Calculated properties

Formula	Symmetry	Functional	Result
monoclinic Li<sub>4</sub>RhIn	P2<sub>1</sub>/m	DFT (r2SCAN)	unscreened free-carrier plasma energy ħω_p 4.22 eV; lowest of the three principal unscreened plasma energies 2.89 eV; lowest bulk plasmon energy 10.91 eV; −ε′/ε″ (633 nm) 0.66; opaque-surface solar absorptance α<sub>sol</sub> 36 %; VLT (10 nm film) 34 %
orthorhombic Sr<sub>3</sub>Zn<sub>8</sub>In<sub>3</sub>	Immm	DFT (r2SCAN)	unscreened free-carrier plasma energy ħω_p 4.35 eV; lowest of the three principal unscreened plasma energies 3.81 eV; lowest bulk plasmon energy 11.15 eV; −ε′/ε″ (633 nm) 0.75; opaque-surface solar absorptance α<sub>sol</sub> 29 %; VLT (10 nm film) 21 %
SmZnGa	P63/mmc	DFT (r2SCAN)	unscreened free-carrier plasma energy ħω_p 3.52 eV; lowest of the three principal unscreened plasma energies 2.28 eV; lowest bulk plasmon energy 13.48 eV; −ε′/ε″ (633 nm) 0.14; opaque-surface solar absorptance α<sub>sol</sub> 46 %; VLT (10 nm film) 39 %
Sc2ReB6	Pbam	DFT (r2SCAN)	unscreened free-carrier plasma energy ħω_p 2.45 eV; lowest of the three principal unscreened plasma energies 1.52 eV; lowest bulk plasmon energy 21.18 eV; opaque-surface solar absorptance α<sub>sol</sub> 52 %; VLT (10 nm film) 28 %; width of the hyperbolic frequency range 0.00 eV
tetragonal Sc<sub>2</sub>CuIn<sub>8</sub>	P4/mmm	DFT (r2SCAN)	unscreened free-carrier plasma energy ħω_p 4.65 eV; lowest of the three principal unscreened plasma energies 3.87 eV; lowest bulk plasmon energy 12.08 eV; −ε′/ε″ (633 nm) 0.46; opaque-surface solar absorptance α<sub>sol</sub> 30 %; VLT (10 nm film) 16 %
tetragonal Pt<sub>2</sub>AuIn	I4/mmm	DFT (r2SCAN)	unscreened free-carrier plasma energy ħω_p 6.63 eV; lowest of the three principal unscreened plasma energies 5.66 eV; lowest bulk plasmon energy 19.43 eV; −ε′/ε″ (633 nm) 0.15; opaque-surface solar absorptance α<sub>sol</sub> 37 %; VLT (10 nm film) 27 %
ScRu3Ga2	P-3m1	DFT (r2SCAN)	unscreened free-carrier plasma energy ħω_p 4.37 eV; lowest of the three principal unscreened plasma energies 3.47 eV; lowest bulk plasmon energy 19.18 eV; opaque-surface solar absorptance α<sub>sol</sub> 44 %; VLT (10 nm film) 35 %; width of the hyperbolic frequency range 0.00 eV
tetragonal WNi<sub>9</sub>Si<sub>2</sub>	P4/mmm	DFT (r2SCAN)	unscreened free-carrier plasma energy ħω_p 2.74 eV; lowest of the three principal unscreened plasma energies 1.61 eV; lowest bulk plasmon energy 19.33 eV; −ε′/ε″ (633 nm) 0.20; opaque-surface solar absorptance α<sub>sol</sub> 37 %; VLT (10 nm film) 16 %
tetragonal TaV<sub>2</sub>W<sub>3</sub>	P4/mmm	DFT (r2SCAN)	unscreened free-carrier plasma energy ħω_p 7.09 eV; lowest of the three principal unscreened plasma energies 6.30 eV; lowest bulk plasmon energy 15.21 eV; −ε′/ε″ (633 nm) 0.05; opaque-surface solar absorptance α<sub>sol</sub> 35 %; VLT (10 nm film) 20 %
monoclinic Ca<sub>3</sub>Pd<sub>2</sub>Zn<sub>4</sub>	C2/m	DFT (r2SCAN)	unscreened free-carrier plasma energy ħω_p 4.60 eV; lowest of the three principal unscreened plasma energies 4.19 eV; lowest bulk plasmon energy 10.98 eV; −ε′/ε″ (633 nm) 1.0; opaque-surface solar absorptance α<sub>sol</sub> 29 %; VLT (10 nm film) 38 %
tetragonal BaCo<sub>2</sub>Si<sub>2</sub>	I4/mmm	DFT (r2SCAN)	unscreened free-carrier plasma energy ħω_p 3.01 eV; lowest of the three principal unscreened plasma energies 2.68 eV; lowest bulk plasmon energy 12.81 eV; opaque-surface solar absorptance α<sub>sol</sub> 51 %; VLT (10 nm film) 41 %; width of the hyperbolic frequency range 0.00 eV
Y3Rh7Ge4	C2/m	DFT (r2SCAN)	unscreened free-carrier plasma energy ħω_p 2.47 eV; lowest of the three principal unscreened plasma energies 2.04 eV; lowest bulk plasmon energy 15.73 eV; −ε′/ε″ (633 nm) 0.02; opaque-surface solar absorptance α<sub>sol</sub> 42 %; VLT (10 nm film) 21 %
orthorhombic Ti<sub>2</sub>NbSnN	Cmcm	DFT (r2SCAN)	unscreened free-carrier plasma energy ħω_p 3.43 eV; lowest of the three principal unscreened plasma energies 3.03 eV; lowest bulk plasmon energy 16.36 eV; −ε′/ε″ (633 nm) 0.01; opaque-surface solar absorptance α<sub>sol</sub> 45 %; VLT (10 nm film) 29 %
rhombohedral Ta<sub>2</sub>V<sub>3</sub>Ga	R-3m	DFT (r2SCAN)	unscreened free-carrier plasma energy ħω_p 3.78 eV; lowest of the three principal unscreened plasma energies 3.70 eV; lowest bulk plasmon energy 20.12 eV; −ε′/ε″ (633 nm) 0.01; opaque-surface solar absorptance α<sub>sol</sub> 38 %; VLT (10 nm film) 18 %
tetragonal Cu<sub>2</sub>Au	I4/mmm	DFT (r2SCAN)	unscreened free-carrier plasma energy ħω_p 8.43 eV; lowest of the three principal unscreened plasma energies 8.25 eV; −ε′/ε″ (633 nm) 1.5; opaque-surface solar absorptance α<sub>sol</sub> 20 %; VLT (10 nm film) 41 %; width of the hyperbolic frequency range 0.00 eV
tetragonal La<sub>2</sub>Pd<sub>3</sub>CuGa<sub>4</sub>	P-4m2	DFT (r2SCAN)	unscreened free-carrier plasma energy ħω_p 4.51 eV; lowest of the three principal unscreened plasma energies 3.32 eV; lowest bulk plasmon energy 12.62 eV; −ε′/ε″ (633 nm) 0.76; opaque-surface solar absorptance α<sub>sol</sub> 34 %; VLT (10 nm film) 36 %
orthorhombic Ti<sub>4</sub>TaB<sub>6</sub>	Cmmm	DFT (r2SCAN)	unscreened free-carrier plasma energy ħω_p 3.84 eV; lowest of the three principal unscreened plasma energies 2.73 eV; lowest bulk plasmon energy 21.83 eV; opaque-surface solar absorptance α<sub>sol</sub> 47 %; VLT (10 nm film) 24 %; width of the hyperbolic frequency range 0.00 eV
hexagonal Ca<sub>3</sub>PdSn<sub>3</sub>Bi<sub>2</sub>	P-62m	r2SCAN+rVV10	unscreened free-carrier plasma energy ħω_p 4.31 eV; lowest of the three principal unscreened plasma energies 3.63 eV; lowest bulk plasmon energy 12.90 eV; opaque-surface solar absorptance α<sub>sol</sub> 44 %; VLT (10 nm film) 27 %; width of the hyperbolic frequency range 0.00 eV
rhombohedral SrCuGaAl	R3m	DFT (r2SCAN)	unscreened free-carrier plasma energy ħω_p 4.85 eV; lowest of the three principal unscreened plasma energies 4.09 eV; lowest bulk plasmon energy 12.14 eV; −ε′/ε″ (633 nm) 0.22; opaque-surface solar absorptance α<sub>sol</sub> 43 %; VLT (10 nm film) 35 %
rhombohedral CaIn(BO<sub>3</sub>)<sub>2</sub>	R-3	DFT (r2SCAN)	unscreened free-carrier plasma energy ħω_p 1.52 eV; lowest of the three principal unscreened plasma energies 0.36 eV; opaque-surface solar absorptance α<sub>sol</sub> 89 %; VLT (10 nm film) 90 %; width of the hyperbolic frequency range 0.11 eV; average interband dielectric loss factor ε″ over the 800–2500 nm band 1.5
rhombohedral BaNi<sub>2</sub>Ge	R-3m	DFT (r2SCAN)	unscreened free-carrier plasma energy ħω_p 4.92 eV; lowest of the three principal unscreened plasma energies 1.66 eV; lowest bulk plasmon energy 10.89 eV; −ε′/ε″ (633 nm) 0.09; opaque-surface solar absorptance α<sub>sol</sub> 46 %; VLT (10 nm film) 37 %
CaZn5	P6/mmm	DFT (r2SCAN)	unscreened free-carrier plasma energy ħω_p 6.30 eV; lowest of the three principal unscreened plasma energies 5.98 eV; lowest bulk plasmon energy 11.57 eV; −ε′/ε″ (633 nm) 0.01; opaque-surface solar absorptance α<sub>sol</sub> 32 %; VLT (10 nm film) 17 %
monoclinic Zr<sub>2</sub>RhGa<sub>3</sub>	Cm	DFT (r2SCAN)	unscreened free-carrier plasma energy ħω_p 3.25 eV; lowest of the three principal unscreened plasma energies 2.87 eV; lowest bulk plasmon energy 16.32 eV; opaque-surface solar absorptance α<sub>sol</sub> 45 %; VLT (10 nm film) 25 %; width of the hyperbolic frequency range 0.00 eV
Ti2Ni4GaAl	P-3m1	DFT (r2SCAN)	unscreened free-carrier plasma energy ħω_p 4.03 eV; lowest of the three principal unscreened plasma energies 3.33 eV; lowest bulk plasmon energy 15.39 eV; opaque-surface solar absorptance α<sub>sol</sub> 46 %; VLT (10 nm film) 16 %; width of the hyperbolic frequency range 0.00 eV
tetragonal Ti<sub>2</sub>Ir<sub>9</sub>Zn	P4/mmm	DFT (r2SCAN)	unscreened free-carrier plasma energy ħω_p 5.20 eV; lowest of the three principal unscreened plasma energies 4.54 eV; opaque-surface solar absorptance α<sub>sol</sub> 33 %; VLT (10 nm film) 10 %; width of the hyperbolic frequency range 0.00 eV; average interband dielectric loss factor ε″ over the 800–2500 nm band 54
tetragonal La<sub>3</sub>ScMg<sub>4</sub>	P4/mmm	DFT (r2SCAN)	unscreened free-carrier plasma energy ħω_p 2.53 eV; lowest of the three principal unscreened plasma energies 1.80 eV; lowest bulk plasmon energy 10.69 eV; −ε′/ε″ (633 nm) 0.54; opaque-surface solar absorptance α<sub>sol</sub> 38 %; VLT (10 nm film) 30 %
tetragonal Sc<sub>2</sub>Rh<sub>4</sub>GaGe	P4/mmm	DFT (r2SCAN)	unscreened free-carrier plasma energy ħω_p 3.61 eV; lowest of the three principal unscreened plasma energies 2.84 eV; lowest bulk plasmon energy 14.31 eV; opaque-surface solar absorptance α<sub>sol</sub> 51 %; VLT (10 nm film) 29 %; width of the hyperbolic frequency range 0.00 eV
Y8AsTe3S3	R-3m	r2SCAN+rVV10	unscreened free-carrier plasma energy ħω_p 2.40 eV; lowest of the three principal unscreened plasma energies 1.40 eV; lowest bulk plasmon energy 16.30 eV; opaque-surface solar absorptance α<sub>sol</sub> 51 %; VLT (10 nm film) 47 %; width of the hyperbolic frequency range 0.00 eV
tetragonal BaRh<sub>2</sub>Sn<sub>2</sub>	P4/nmm	DFT (r2SCAN)	unscreened free-carrier plasma energy ħω_p 3.41 eV; lowest of the three principal unscreened plasma energies 1.80 eV; lowest bulk plasmon energy 11.50 eV; −ε′/ε″ (633 nm) 0.20; opaque-surface solar absorptance α<sub>sol</sub> 40 %; VLT (10 nm film) 33 %
orthorhombic Ca<sub>2</sub>PtCuAl<sub>4</sub>	Amm2	DFT (r2SCAN)	unscreened free-carrier plasma energy ħω_p 4.57 eV; lowest of the three principal unscreened plasma energies 3.94 eV; lowest bulk plasmon energy 14.37 eV; −ε′/ε″ (633 nm) 0.10; opaque-surface solar absorptance α<sub>sol</sub> 40 %; VLT (10 nm film) 30 %
orthorhombic La<sub>3</sub>Ru<sub>2</sub>Sn<sub>7</sub>	Cmmm	DFT (r2SCAN)	unscreened free-carrier plasma energy ħω_p 2.88 eV; lowest of the three principal unscreened plasma energies 2.07 eV; lowest bulk plasmon energy 13.80 eV; opaque-surface solar absorptance α<sub>sol</sub> 46 %; VLT (10 nm film) 25 %; width of the hyperbolic frequency range 0.00 eV
hexagonal Y<sub>3</sub>CuGa<sub>3</sub>Si<sub>2</sub>	P-62m	DFT (r2SCAN)	unscreened free-carrier plasma energy ħω_p 3.67 eV; lowest of the three principal unscreened plasma energies 3.29 eV; lowest bulk plasmon energy 14.70 eV; opaque-surface solar absorptance α<sub>sol</sub> 43 %; VLT (10 nm film) 21 %; width of the hyperbolic frequency range 0.00 eV